{"formula": "AlCl3 adsorbed on Si(100)-(2×1), with one Br on each dimer atom", "case": "coverage 0.85 per nm², intact", "xc": "HSE06-D3//r2SCAN+rVV10", "remark": "not checked against measurements; counts from the monomer, though the vapour can be largely dimers", "binding energy to the surface (negative if bound) [eV]": -0.64}
{"formula": "HCHO adsorbed on bare α-Al2O3(0001)", "case": "coverage 0.73 per nm², intact", "xc": "r2SCAN+rVV10", "binding energy to the surface (negative if bound) [eV]": -1.72}
{"formula": "B2H6 adsorbed on bare Cu(111)", "case": "coverage 1.14 per nm², intact", "xc": "RPBE", "remark": "the same calculation in r2SCAN+rVV10 missed its lab check", "binding energy to the surface (negative if bound) [eV]": -0.01}
{"formula": "acetylacetone (enol) adsorbed on fluorinated β-Ga2O3(010), with 2.9 terminal F and 8.7 bridging F per nm²", "case": "coverage 0.73 per nm², intact", "xc": "ωB97M-V//r2SCAN+rVV10", "remark": "not checked against measurements; the surface is metastable, as it has a lower form", "binding energy to the surface (negative if bound) [eV]": -2.06}
{"formula": "cyclic adsorbate cyclo[CH2CH2CH2CH2CHCH] on a Mo(111) slab", "xc": "optB88-vdW//rev-vdW-DF2", "remark": "the same calculation in rev-vdW-DF2 missed its lab check", "ΔE_ads (negative for stable adsorption) [eV]": -1.52, "formation energy ΔE_f with respect to gaseous CH4 and H2 [eV]": 3.69}
{"formula": "SiH3N(CH3)2/CoSi(100) with mixed Co/Si termination", "xc": "r2SCAN+rVV10//rev-vdW-DF2", "remark": "the same calculation in rev-vdW-DF2 missed its lab check; some starts fell apart, so it may be short-lived; the slab's lower magnetic state isn't used", "ΔE_ads (negative for stable adsorption) [eV]": -2.34, "formation energy ΔE_f with respect to gaseous CH4, NH3, SiH4 and H2 [eV]": -0.49}
{"formula": "Al(CH3CH(CH2)CH3)2(EtCp) adsorbed on Al/Ni-terminated NiAl(110)", "xc": "optB88-vdW//rev-vdW-DF2", "remark": "the same calculation in rev-vdW-DF2 missed its lab check; some starts fell apart, so it may be short-lived", "ΔE_ads (negative for stable adsorption) [eV]": -1.40, "formation energy w.r.t. Al(s) + CH4(g) + H2(g) [eV]": 10.42}
{"formula": "Co(0001) with adsorbed Co(CO)4", "xc": "RPBE//rev-vdW-DF2", "remark": "the same calculation in rev-vdW-DF2 missed its lab check; a ligand is bound by another atom than usual", "ΔE_ads (negative for stable adsorption) [eV]": -1.08, "E_form using solid Co and CH4, H2O and H2 gases as references [eV]": 7.60}
{"formula": "IrH(PF3)4 adsorbed on the Ir(111) surface precovered with 5.0 × 10^14 P atoms/cm²", "case": "1.61 nm² surface supercell", "xc": "optB88-vdW//rev-vdW-DF2", "remark": "the same calculation in rev-vdW-DF2 missed its lab check on clean surfaces", "ΔE_ads (negative for stable adsorption) [eV]": -0.80}
{"formula": "Hf(MeCp)2Me(OMe) adsorbed on amorphous SiO2 with 2.1 OSiMe3 and 2.1 OH per nm²", "case": "adsorbed as the whole molecule, 0.69 per square nanometre", "xc": "RPBE-D3//r2SCAN+rVV10", "remark": "not checked against measurements; one small patch, and a learned potential made the glass; the surface is metastable, as it has a lower form", "binding energy to the surface (negative if bound) [eV]": -0.93}
{"formula": "SiCl4 on (111)-oriented diamond with a single hydrogen atom bonded to every surface carbon", "case": "adsorbed as the whole molecule, 1.14 per square nanometre", "xc": "CCSD(T)-corrected RPA+rSE//r2SCAN+rVV10", "remark": "not checked against measurements; the cluster correction is less sure than usual", "binding energy to the surface (negative if bound) [eV]": -0.31}
{"formula": "Cl2 on O-terminated TiN(111), with a full O layer occupying the next N layer's sites", "case": "adsorbed as the whole molecule, 1.08 per square nanometre", "xc": "rev-vdW-DF2", "remark": "not checked against measurements; an idealized termination; at best metastable, as a reacted form is lower in r2SCAN+rVV10", "binding energy to the surface (negative if bound) [eV]": -0.20}
{"formula": "(benzene)(1,3-cyclohexadiene)ruthenium adsorbed on amorphous HfO2 with 6.7 OH per nm²", "case": "adsorbed as the whole molecule, 0.84 per square nanometre", "xc": "rev-vdW-DF2//r2SCAN+rVV10", "remark": "not checked against measurements; one small patch, and a learned potential made the glass", "binding energy to the surface (negative if bound) [eV]": -1.01}
{"formula": "SiF3N(CH3)2 adspecies on the Si termination of TaSi2(10-12)", "xc": "RPBE//rev-vdW-DF2", "remark": "the same calculation in rev-vdW-DF2 missed its lab check", "ΔE_ads (negative for stable adsorption) [eV]": 0.30, "formation energy relative to CH4(g), NH3(g), SiH4(g), HF(g) and H2(g) [eV]": -1.34}
{"formula": "Cl adatom on clean NiO(100)", "case": "0.73 adsorbates per nm²", "xc": "r2SCAN+rVV10", "remark": "not checked against measurements; no Hubbard U", "binding energy to the surface (negative if bound) [eV]": -2.33, "E(adsorbate/surface) − E(surface) − ½E(Cl2) [eV]": -1.02}
{"formula": "clean ZrN(100) with adsorbed SiH4", "case": "adsorbed as the whole molecule, 0.73 per square nanometre", "xc": "RPBE", "remark": "the same calculation in r2SCAN+rVV10 missed its lab check; the program warned about an electronic state", "binding energy to the surface (negative if bound) [eV]": -0.23}
{"formula": "adsorption system of ZrCl4 on hydroxylated Y2O3(111) (bixbyite), 3.1 bridging OH nm^-2", "case": "adsorbed as the whole molecule, 0.52 per square nanometre", "xc": "r2SCAN+rVV10", "remark": "not checked against measurements; at best metastable, as a reacted form is lower in r2SCAN+rVV10; a bond of the surface opens", "binding energy to the surface (negative if bound) [eV]": -3.56}
{"formula": "N2 adspecies on the Si termination of Mo5Si3(110)", "xc": "RPBE//rev-vdW-DF2", "remark": "the same calculation in rev-vdW-DF2 missed its lab check", "ΔE_ads (negative for stable adsorption) [eV]": -0.05, "formation energy ΔE_f with respect to gaseous NH3 and H2 [eV]": 1.56}
{"formula": "GaMe3 adsorbed on a free monolayer of MoS2", "case": "adsorbed as the whole molecule, 0.72 per square nanometre", "xc": "ωB97M-V//r2SCAN+rVV10", "remark": "not checked against measurements", "binding energy to the surface (negative if bound) [eV]": -0.57}
{"formula": "Al(CH3CH(CH2)CH3)2Br/Al3Ta(110) (Al-terminated)", "xc": "r2SCAN+rVV10//rev-vdW-DF2", "remark": "the same calculation in rev-vdW-DF2 missed its lab check; some starts fell apart, so it may be short-lived", "ΔE_ads (negative for stable adsorption) [eV]": -1.88, "E_form using solid Al and HBr, CH4 and H2 gases as references [eV]": 2.73}
{"formula": "Hf(NMe2)4 adsorbed on 4H-SiC(0001), with one H on each top Si atom", "case": "adsorbed as the whole molecule, 1.02 per square nanometre", "xc": "r2SCAN+rVV10", "remark": "not checked against measurements", "binding energy to the surface (negative if bound) [eV]": -0.59}
{"formula": "InMe3 adsorbed on GaN(0001), with NH2 on three in four of the top Ga atoms and NH3 on the rest", "case": "adsorbed as the whole molecule, 0.95 per square nanometre", "xc": "r2SCAN+rVV10", "remark": "not checked against measurements; the slab has an unscreened polarization field", "binding energy to the surface (negative if bound) [eV]": -0.89}
{"formula": "SiH4/NiSi(010), clean surface, Pnma setting (b shortest)", "case": "adsorbed as the whole molecule, 0.89 per square nanometre", "xc": "vdW-DF2", "remark": "not checked against measurements; the thin slab distorts; the surface is metastable, as it has a lower form; at best metastable, as a reacted form is lower in r2SCAN+rVV10", "binding energy to the surface (negative if bound) [eV]": 0.09}
{"formula": "aniline adsorbed on Ru(0001), with a quarter layer of O in hcp hollows (2×2)", "case": "adsorbed as the whole molecule, 0.99 per square nanometre", "xc": "RPA@PBEsol//r2SCAN+rVV10", "remark": "not checked against measurements", "binding energy to the surface (negative if bound) [eV]": -1.59}
{"formula": "atomic Cl adsorbed on bare tetragonal SrTiO3(001), SrO-ended", "case": "0.83 adsorbates per nm²", "xc": "r2SCAN+rVV10", "remark": "not checked against measurements; the real surface's reconstruction is left out", "binding energy to the surface (negative if bound) [eV]": -2.40, "E(adsorbate/surface) − E(surface) − ½E(Cl2) [eV]": -1.09}
{"formula": "HexSH adsorbed on Si0.5Ge0.5(100)-(2×1), with one H on each dimer atom", "case": "adsorbed as the whole molecule, 0.82 per square nanometre", "xc": "rev-vdW-DF2//r2SCAN+rVV10", "remark": "not checked against measurements; one random arrangement of the alloy", "binding energy to the surface (negative if bound) [eV]": -0.50}
{"formula": "NO on AlN(0001) terminated by a 3:1 mix of NH2 and NH3 on the top Al atoms", "case": "adsorbed as the whole molecule, 1.00 per square nanometre", "xc": "rev-vdW-DF2//r2SCAN+rVV10", "remark": "not checked against measurements; the slab has an unscreened polarization field", "binding energy to the surface (negative if bound) [eV]": -0.23}
{"formula": "HF on fluorinated monoclinic ZrO2(-111) with 18.0 F/nm²", "case": "adsorbed as the whole molecule, 0.75 per square nanometre", "xc": "r2SCAN+rVV10", "remark": "not checked against measurements; the surface is metastable, as it has a lower form", "binding energy to the surface (negative if bound) [eV]": -0.78}
{"formula": "iPrOH adsorbed on bare Ge(100), with buckled dimers (p(2×2))", "case": "adsorbed as the whole molecule, 0.78 per square nanometre", "xc": "r2SCAN+rVV10 in VASP", "remark": "this method missed its lab check", "binding energy to the surface (negative if bound) [eV]": -1.07}
{"formula": "Pt(111) with adsorbed TiCl4 and no other surface species or termination layer", "case": "adsorbed as the whole molecule, 0.94 per square nanometre", "xc": "r2SCAN+rVV10", "remark": "this method missed its lab check; the program warned about an electronic state", "binding energy to the surface (negative if bound) [eV]": -1.90}
{"formula": "Ta(NMe2)5 adsorbed on β-Si3N4(0001) with 6.0 NH2 and 6.0 NH per nm²", "case": "adsorbed as the whole molecule, 0.67 per square nanometre", "xc": "rev-vdW-DF2//r2SCAN+rVV10", "remark": "not checked against measurements", "binding energy to the surface (negative if bound) [eV]": -0.59}
{"formula": "HiPr-amd adsorbed on Ni-terminated δ-Ni2Si(100) (axes b < a < c)", "case": "HiPr-amd: N,N'-diisopropylacetamidine", "xc": "optB88-vdW//rev-vdW-DF2", "remark": "the same calculation in rev-vdW-DF2 missed its lab check", "ΔE_ads (negative for stable adsorption) [eV]": -2.09, "formation energy referenced to gas-phase CH4, NH3 and H2 [eV]": 4.54}